Calculated properties

Compound; Space group; Case; Theory; Remark; Result
rutile TiO2 with 2 Al for Ti and 1 O vacancy in 16 formula units; -; one quasi-random cell, stress-free, space group Cm, the ideal rutile cell's axes a ≤ b; PBEsol; "not checked against measurements; the cell is polar, so this may be a frozen ferroelectric's response; undoped rutile TiO2 comes out much too soft; includes local shifts around the defects"; ionic polarization from formal charges 3.4 μC/cm²
Al3V; I4/mmm; Al vacancy, the 4d Al site, D022 structure; r2SCAN; its electronic state is unsure; "relaxation volume (256-site supercell) -4.2 Å³; distance from the vacant site to the nearest Al atom 2.45 Å"
H-covered InN(0001)-(2×2) surface with N adatoms; -; "reaction Mg(C5H5)2(g) + H* → MgC5H5* + C5H6(g) (exchange with a surface group; the molecule's C atom bonds to the surface group's H atom, and the rest of the molecule stays on the surface) at a surface N adatom, lateral cell area of 1.30 nm²"; rev-vdW-DF2//r²SCAN+rVV10; "not checked against measurements; a barrierless path may exist; a higher saddle may lie on the way; the saddle covers only a later part of the step"; "activation barrier (from the adsorbed state) 1.36 eV; transition-state energy (relative to the separated reactants) 0.40 eV; reverse barrier (from the adsorbed products) 0.35 eV; overall barrier (largest rise from any state to a later one, desorption included) 1.56 eV"
H_i in a-In-Ga-O (In:Ga = 1:2); -; E_F at CBM, ½H2 as reference state, 180-atom structure no. 3; HSE06 (relaxed in HSE06); "a learned potential made the glass; the activation energy is too high, to judge by measurements"; lowest formation energy plus long-range migration barrier (charge +1) 0.46 eV
wurtzite GaN; -; As dopant on a N site next to H at an interstitial site, ground-state configuration in each charge state; HSE06; not checked against measurements; "relaxation volume (charge +1, Fermi level at the valence band top) 22.5 Å³; relaxation volume (charge +1, Fermi level at the conduction band bottom) 28.6 Å³; slope of the formation energy with tensile biaxial strain in the (001) plane (charge +1, Fermi level at the valence band top) -527 meV/%; slope of the formation energy with tensile strain under uniaxial stress along [100] (charge +1, Fermi level at the valence band top, minimum over orientations) -195 meV/%; slope of the formation energy with tensile strain under uniaxial stress along [100] (charge +1, Fermi level at the valence band top, maximum over orientations) -148 meV/%"
cassiterite (SnO2); -; F dopant on an O site, direction-averaged, q = +1, n_def = 1e20 cm⁻³, carrier-phonon scattering not included; HSE06 (partly with r²SCAN force constants) + T-matrix and Boltzmann transport; "the same calculation in r2SCAN missed its lab check on dopants that give free carriers; the defect's scattering is probably a little low"; lattice thermal conductivity at 300 K (with only the defect's force-constant change) 43.7 W/(m K)
Pt in place of one Si atom in the top plane of the Co/Si-terminated CoSi(100) surface; -; -; rev-vdW-DF2; -; "height of Pt above the clean surface's top atoms 0.22 Å; displacement of Pt from the lattice site 0.29 Å; distance from Pt to the nearest Co 2.46 Å; distance from Pt to the nearest Si 2.59 Å; Bader charge of Pt -0.59 e; largest displacement of a host atom 0.15 Å"
amorphous oxide with a metal composition of In:Ga:Zn = 1:3:2; -; "Ga atom (neighbours O at 1.89, 1.97, 1.97 and 2.06 Å; H at 1.64 Å; nearest metal Ga at 3.02 Å; 1.64 Å from the defect) at interstitial H (charge -1; as H on metal; nearest metals Ga at 1.6 Å, Zn at 1.8 Å, Ga at 3.0 Å, Ga at 3.3 Å and Zn at 3.4 Å)"; r2SCAN; "such values missed their lab check; a learned potential made the glass; usually not the lowest form at this charge; the sign means little, as η is near 1"; "quadrupole coupling C_Q of ⁷¹Ga -15.2 MHz; field-gradient asymmetry η 0.90"
rutile TiO2 with 2 Ga for Ti and 1 O vacancy in 24 formula units; -; lowest arrangement found, stress-free, space group Amm2, the ideal rutile cell's axes a ≤ b, single domain at 0 K and fixed strain; LDA; "the same calculation in r2SCAN+rVV10 missed its lab check; functionals disagree over twofold along one direction; the cell is polar, so this may be a frozen ferroelectric's response; undoped rutile TiO2 comes out much too soft"; "mean static permittivity 189; static permittivity along a 130; static permittivity along b 130; static permittivity along c 306"
reaction Se(CF3)Cl⁺(g) → Se(CF3)⁺(g) + Cl(g); -; -; ωB97M-V//ωB97X-D3(BJ); not checked against measurements; dissociation energy at 0 K 2.92 eV
ligand-exchange pathway from SiCl4 + SiH3N(CH3)2 to SiCl3N(CH3)2 + SiH3Cl in the gas phase; -; -; ωB97X-D3(BJ); -; "activation entropy at 298 K and 1 bar (from separated reactants, singlet path) -195.1 J/(mol K); zero-point contribution to the activation enthalpy (from separated reactants, singlet path) 10.6 kJ/mol"
Si-I; -; C substitutional next to a Zn substitutional, charge -1, spin 1/2, about Cs symmetry, nucleus: Si with 3 Si at 2.33 to 2.37 Å and 1 Zn at 2.51 Å, with the most spin, mean of 2 alike; HSE06; -; "net spin on the atom (in its Voronoi cell) 0.208 electrons; net s spin on the atom (in its PAW sphere) 0.016 electrons; net p spin on the atom (in its PAW sphere) 0.081 electrons; net d spin on the atom (in its PAW sphere) 0.001 electrons"